First-principles data

V5Pt4Ga (No. 123); DFT (r2SCAN); V 3d orbital occupancy per atom: 3.9; EF-referenced center of mass of the occupied V 3d partial DOS: -1.80 eV; Pt 5d orbital occupancy per atom: 8.8; EF-referenced center of mass of the occupied Pt 5d partial DOS: -4.31 eV; Ga 4s orbital occupancy per atom: 1.1; EF-referenced center of mass of the occupied Ga 4s partial DOS: -7.15 eV
C6H10Br2HgN2S4 (P-1); r²SCAN+rVV10; C 2p orbital occupancy per atom: 2.7; band center ε_2p − E_VBM of occupied C states: -5.21 eV; S 3p orbital occupancy per atom: 4.1; band center ε_3p − E_VBM of occupied S states: -2.32 eV; Br 4p orbital occupancy per atom: 5.6; band center ε_4p − E_VBM of occupied Br states: -0.87 eV
C12H12N2O4 (No. 9); r²SCAN+rVV10; N 2p orbital occupancy per atom: 3.4; band center ε_2p − E_VBM of occupied N states: -5.84 eV
Y2NiTiO6 (No. 146); r²SCAN+U; O 2p orbital occupancy per atom: 5.0; band center ε_2p − E_VBM of occupied O states: -2.37 eV
LaZn2Al5 (No. 71); DFT (r2SCAN); Al 3p orbital occupancy per atom: 2.3; EF-referenced center of mass of the occupied Al 3p partial DOS: -4.09 eV
SrSnV2O8 (No. 15); DFT (r2SCAN); Sn 5s orbital occupancy per atom: 0.6; band center ε_5s − E_VBM of occupied Sn states: -6.23 eV; Sn 5p orbital occupancy per atom: 0.8; band center ε_5p − E_VBM of occupied Sn states: -3.94 eV; V 3d orbital occupancy per atom: 2.9; band center ε_3d − E_VBM of occupied V states: -2.78 eV
HoAlO3 perovskite; DFT (r2SCAN); Ho 5d orbital occupancy per atom: 1.2; band center ε_5d − E_VBM of occupied Ho states: -2.66 eV; Al 3p orbital occupancy per atom: 0.7; band center ε_3p − E_VBM of occupied Al states: -3.72 eV; O 2p orbital occupancy per atom: 5.1; band center ε_2p − E_VBM of occupied O states: -2.09 eV
CuPO4 (No. 15); DFT (r2SCAN); Cu 3d orbital occupancy per atom: 9.0; band center ε_3d − E_VBM of occupied Cu states: -2.69 eV; P 3p orbital occupancy per atom: 1.0; band center ε_3p − E_VBM of occupied P states: -5.25 eV; O 2p orbital occupancy per atom: 5.0; band center ε_2p − E_VBM of occupied O states: -3.10 eV